DFT results

Calculations on trigonal BeCdSSe in #156 (-1.2% biaxial strain in the (0001) plane) with GGA-PBE yield a calculated E_g^dir of 0.960 eV.